LDA predicts that Cd7S5Se2 (space group I-4m2) has an orientationally averaged effective hole mass (harmonic average) of 0.201 m_0.

PBE predicts that baddeleyite-type HfO2 (remark: doubtful) has an orientationally averaged effective hole mass (harmonic average) of 2.422 m_0.

r2SCAN+D3(BJ) gives B2NP (space group P-6m2) (P = 2 GPa) an orientationally averaged effective hole mass (harmonic average) of 0.112 m_0.

PBE+D3(BJ) predicts that ZrHf2S4Se2 (space group P3m1) (-1% biaxial strain in the (0001) plane) (remark: doubtful: the gap is so narrow that the bands may be inverted) has an orientationally averaged effective hole mass (harmonic average) of 0.295 m_0.

r2SCAN+D3(BJ)-ATM predicts that Zn3CdSnSiO8 (space group R3m) (remark: doubtful) has an orientationally averaged effective hole mass (harmonic average) of 2.125 m_0.

PBE predicts that PtP2 (space group C2/c) (remark: doubtful: the gap is so narrow that the bands may be inverted) has an orientationally averaged effective hole mass (harmonic average) of 0.609 m_0.

GLLB-SC gives AlGaO3 (space group R-3) (biaxial ε_∥ = +3%, (0001) plane) (remark: doubtful) an orientationally averaged effective hole mass (harmonic average) of 1.044 m_0.

PW91 gives Bi2FeAlO6 (space group R3) (+3% uniaxial strain along [0001]) (remark: doubtful) an orientationally averaged effective hole mass (harmonic average) of 4.938 m_0.

PBE predicts that GaAlBN3 (space group P3m1) has an orientationally averaged effective hole mass (harmonic average) of 0.630 m_0.

PBEsol gives Ag2MgS4Si (space group I-4) an orientationally averaged effective hole mass (harmonic average) of 1.091 m_0.

PBE predicts that BiO6Pb2Ta (space group R-3) (-2% [11-20] uniaxial strain) (remark: doubtful) has an orientationally averaged effective hole mass (harmonic average) of 0.488 m_0.

PBE gives Fe3GaO6 (space group R3) (lattice parameters set to InFe3O6 values) an orientationally averaged effective hole mass (harmonic average) of 1.765 m_0 and a largest on-site spin moment of 3.745 Bohr magnetons.